r2SCAN gives an O atom (bonded to 1 In, 2 Ga and 1 Zn; 2.89 Å from the defect) at an O vacancy (charge 0; the missing O was bonded to 2 In, 1 Ga and 1 Zn; nearest metals In at 1.8 Å, Zn at 1.9 Å, Ga at 2.2 Å, In at 2.7 Å and Zn at 3.2 Å) in a-InGaZnO4 (remark: not checked against measurements; a learned potential made the glass; with the core hole its sign may differ) an initial-state O 1s binding-energy shift (relative to its element's mean in the defect-free film) of 0.10 eV and an initial-state O 1s binding-energy shift (relative to the same atom without the defect) of 0.21 eV.